DFT results

Task: estimate the LC-ωPBE-D3(BJ)/SMD//B3LYP-D4 result for the aqueous cleavage of the Si-Si bond of Si(OH)3-SiH2CH3 (a cluster model of carbon-doped silicon) by F⁻ (3 further explicit waters, etchant at 1 mol/L, an alternative to the lowest path found, associative path) (remark: this method missed its lab check).
Answer: Gibbs energy barrier at 25 °C (largest rise from the reactants or any minimum reached first) 101.7 kJ/mol